vdW-DF2 run on HCOOH/Ni(111), clean surface, molecular adsorption, coverage 1.20 nm⁻² finished: d_min(O_ads-Ni_surf) = 2.12 Å